r²SCAN predicts that K2MnAs2 (Ibam, No. 72) has a modulus of elasticity in shear of 8 GPa and a Young's modulus of 22 GPa.